## hydroxylated m-ZrO2(-111) slab with 4.5 bridge-bonded OH per nm² of surface, surface Zr atom (bonded to 6 O, and to N of the adsorbate; 1.1 Å below the adsorbate-free surface's top heavy atom) beside intact adsorbed Hf(NMe2)4, coverage 0.75 per nm²
HSE06 ΔSCF on r²SCAN+rVV10 geometries results
remark: its lab check passed, but had no case like this; a bond of the surface opens; less sure for a transition metal in a compound
Zr 3d5/2 core-level shift with respect to the substrate line: 0.27 eV